According to DFT (PBEsol), a single Mo adatom on the Ru(0001) surface whose outermost layer is one-quarter Zn (remark: not checked against measurements; the added element's arrangement is assumed) has a lowest-barrier direction's hop activation energy of 1.655 eV.
According to RPBE, one copper adatom on a 1×1 commensurate silver overlayer two atomic layers thick on Mo(110) (remark: not checked against measurements; probably depends on the cell's size; the added element's arrangement is assumed) has a lowest-barrier direction's hop activation energy of 0.162 eV.
At the RPBE level, a single Ru adatom on C-covered Co(0001) (θ_C = 0.25 ML) (remark: not checked against measurements; the adatom is metastable, as it's lower once it enters or rearranges the surface; it may sink or react before it hops; the added element's arrangement is assumed) shows a lowest-barrier direction's hop activation energy of 1.255 eV.
According to r2SCAN+rVV10, a single W adatom on a 2-ML pseudomorphic Mo film on W(110) (remark: not checked against measurements; the added element's arrangement is assumed) has a lowest-barrier direction's hop activation energy of 0.741 eV.
At the r2SCAN+rVV10 level, a single Cr adatom on the adsorbate-free Ti-terminated TiN(111) face (remark: this method missed its lab check on barriers; the program warned about an electronic state; the slab's magnetism may be an artefact) shows a lowest-barrier direction's hop activation energy of 0.102 eV.
According to r2SCAN+rVV10, a lone ruthenium adatom on a pseudomorphic Cu monolayer film on Ir(111) (remark: not checked against measurements; the adatom is metastable, as it's lower once it enters or rearranges the surface; it may sink or react before it hops; it's partly embedded in the top layer; the added element's arrangement is assumed) has a lowest-barrier direction's hop activation energy of 0.298 eV and an adatom–substrate atom exchange barrier of 0.240 eV.
According to DFT (PBEsol), a single Cu adatom on Cu(100) with Sb in a quarter of its top layer (remark: not checked against measurements; the adatom is metastable, as it's lower once it enters or rearranges the surface; the added element's arrangement is assumed) has a lowest-barrier direction's hop activation energy of 0.453 eV and an adatom–substrate atom exchange barrier of 0.276 eV.
At the RPBE level, a single Mo adatom on the Ta(110) surface whose outermost layer is one-quarter Bi (remark: not checked against measurements; the search for paths was incomplete; a lower route may have been missed; the adatom is metastable, as it's lower once it enters or rearranges the surface; it may sink or react before it hops; the adatom is partly embedded, or the surface buckles under it; the added element's arrangement is assumed) shows a lowest-barrier direction's hop activation energy of 0.899 eV and an adatom–substrate atom exchange barrier of 0.147 eV.
According to HSE06//r2SCAN+rVV10, a single H adatom on bare rutile TiO2(110) (remark: the same calculation in r2SCAN+rVV10 missed its lab check on barriers; the program warned about an electronic state; may depend on the cell and k-mesh; depends on the slab's thickness) has a lowest-barrier direction's hop activation energy of 1.261 eV and an Ea for hopping along the second-fastest diffusion direction of 2.252 eV.
According to DFT (PBEsol), a single Rh adatom on bare InP(110) (remark: the same calculation in r2SCAN+rVV10 missed its lab check on barriers; it lies within the top layers, so is no ordinary adatom) has a lowest-barrier direction's hop activation energy of 0.572 eV and an Ea for hopping along the second-fastest diffusion direction of 1.812 eV.
According to rev-vdW-DF2, the ruthenium adatom on graphene (remark: the same calculation in r2SCAN+rVV10 missed its lab check on barriers) has a lowest-barrier direction's hop activation energy of 0.620 eV.
According to rev-vdW-DF2, a single Co adatom on monolayer WS2 (remark: the same calculation in r2SCAN+rVV10 missed its lab check on barriers) has a lowest-barrier direction's hop activation energy of 0.896 eV.